Simulation summary

According to r²SCAN+rVV10, HgCd3Se4 (P-43m) (for T = 300 K) has a frequency below which heat is carried in 100 nm grains (50%) of 44 cm-1 and a frequency below which heat is carried in 100 nm grains (90%) of 103 cm-1.